Calculated properties

PbMgNpO6 (P-31c, #163) / HSE / computed energy gap 2.6 eV
Li4Pa3PuSe8 (R-3m, #166) / HSE / computed energy gap 0.0 eV
CsLi2TeCl (I4mm, #107) / HSE / computed energy gap 3.5 eV
Na4(O2)F5 (C2/m) / HSE / computed energy gap 2.1 eV